reduced-density amorphous InGaZnO4 (ρ = 5.53 g cm⁻³), O atom (bonded to 2 Ga and 1 Zn; 2.44 Å from the defect) at interstitial H (charge +1; as a hydroxyl; nearest metals In at 2.6 Å, Ga at 2.6 Å, In at 3.0 Å, Ga at 3.0 Å and Zn at 3.5 Å) by LAK on r2SCAN geometries (remark: such values missed their lab check; a learned potential made the glass; includes a lasting rearrangement of the glass) → ¹⁷O QCC (C_Q) 4.64 MHz